compound  case  functional  remark  result
an isolated pair of neutral Zr and Cs atoms  lowest electronic state found, spin-unrestricted  scalar-relativistic ωB97M-V  unlike r2SCAN's  number of unpaired electrons (nα − nβ) at r = 0.45 Å 3; number of unpaired electrons (nα − nβ) at r = 1.4 Å 3; number of unpaired electrons (nα − nβ) at r = 1.5 Å 3; number of unpaired electrons (nα − nβ) at r = 1.6 Å 3; number of unpaired electrons (nα − nβ) at r = 2.6 Å 3; number of unpaired electrons (nα − nβ) at r = 2.8 Å 3
an isolated pair of neutral Y and Hg atoms  lowest electronic state found, spin-unrestricted  scalar-relativistic ωB97M-V  unlike r2SCAN's  number of unpaired electrons (nα − nβ) at r = 0.6 Å 3; number of unpaired electrons (nα − nβ) at r = 0.7 Å 1; number of unpaired electrons (nα − nβ) at r = 2.2 Å 1; number of unpaired electrons (nα − nβ) at r = 2.4 Å 1
two-atom system of uncharged Fe and Ba in free space  for the lowest-energy unrestricted determinant found  scalar-relativistic MP2  less sure, as one determinant describes the pair poorly; unlike r2SCAN's  number of unpaired electrons (nα − nβ) at r = 2 Å 4; number of unpaired electrons (nα − nβ) at r = 2.2 Å 4
two-atom system of uncharged C and Co in free space  for the lowest-energy unrestricted determinant found  scalar-relativistic PBE0  unlike r2SCAN's  number of unpaired electrons (nα − nβ) at r = 0.2 Å 1; number of unpaired electrons (nα − nβ) at r = 0.35 Å 1
two-atom system of uncharged Li and Nb in free space  for the lowest-energy unrestricted determinant found  scalar-relativistic MP2  unlike r2SCAN's  number of unpaired electrons (nα − nβ) at r = 1.5 Å 0.00; number of unpaired electrons (nα − nβ) at r = 2 Å 4
two-atom system of uncharged Sr and Sb in free space  for the lowest-energy unrestricted determinant found  scalar-relativistic r2SCAN  -  number of unpaired electrons (nα − nβ) at r = 0.7 Å 1; number of unpaired electrons (nα − nβ) at r = 0.8 Å 1; number of unpaired electrons (nα − nβ) at r = 0.9 Å 1; number of unpaired electrons (nα − nβ) at r = 1 Å 1; number of unpaired electrons (nα − nβ) at r = 1.1 Å 1; number of unpaired electrons (nα − nβ) at r = 1.2 Å 1
two-atom system of uncharged Y and Bi in free space  for the lowest-energy unrestricted determinant found  scalar-relativistic LDA  unlike r2SCAN's  number of unpaired electrons (nα − nβ) at r = 0.5 Å 2; number of unpaired electrons (nα − nβ) at r = 1.6 Å 0.00
two-atom system of uncharged Se and Pd in free space  for the lowest-energy unrestricted determinant found  scalar-relativistic r2SCAN  spin-contaminated, so the true ground state's may differ  number of unpaired electrons (nα − nβ) at r = 0.3 Å 0.00
an isolated pair of neutral Al and Os atoms  lowest electronic state found, spin-unrestricted  scalar-relativistic Hartree-Fock  unlike r2SCAN's  number of unpaired electrons (nα − nβ) at r = 1.3 Å 3; number of unpaired electrons (nα − nβ) at r = 1.4 Å 3; number of unpaired electrons (nα − nβ) at r = 1.5 Å 3
two-atom system of uncharged Kr and Hf in free space  for the lowest-energy unrestricted determinant found  scalar-relativistic Hartree-Fock  unlike r2SCAN's  number of unpaired electrons (nα − nβ) at r = 1.6 Å 2
two-atom system of uncharged K and Nb in free space  for the lowest-energy unrestricted determinant found  scalar-relativistic r2SCAN  spin-contaminated, so the true ground state's may differ  number of unpaired electrons (nα − nβ) at r = 0.35 Å 0.00
two-atom system of uncharged Al and Pd in free space  for the lowest-energy unrestricted determinant found  scalar-relativistic LDA  unlike r2SCAN's  number of unpaired electrons (nα − nβ) at r = 0.7 Å 1
an isolated pair of neutral Sn and Pt atoms  lowest electronic state found, spin-unrestricted  scalar-relativistic PBE0  unlike r2SCAN's  number of unpaired electrons (nα − nβ) at r = 0.6 Å 2
two-atom system of uncharged P and I in free space  for the lowest-energy unrestricted determinant found  scalar-relativistic Hartree-Fock  unlike r2SCAN's  number of unpaired electrons (nα − nβ) at r = 0.4 Å 2; number of unpaired electrons (nα − nβ) at r = 0.45 Å 4
two-atom system of uncharged Nb and Ta in free space  for the lowest-energy unrestricted determinant found  scalar-relativistic r2SCAN  spin-contaminated, so the true ground state's may differ  number of unpaired electrons (nα − nβ) at r = 2 Å 0.00
two-atom system of uncharged Ga and Kr in free space  for the lowest-energy unrestricted determinant found  scalar-relativistic r2SCAN  -  number of unpaired electrons (nα − nβ) at r = 0.6 Å 3; number of unpaired electrons (nα − nβ) at r = 0.7 Å 1; number of unpaired electrons (nα − nβ) at r = 0.8 Å 1; number of unpaired electrons (nα − nβ) at r = 0.9 Å 1; number of unpaired electrons (nα − nβ) at r = 1 Å 1; number of unpaired electrons (nα − nβ) at r = 1.1 Å 1